Computed values

[r2SCAN, for the best-conducting or the mean polarisation] GeK₃Rh in P4/nmm: lowest plasmon energy (best-conducting or mean polarization) = 4.86 eV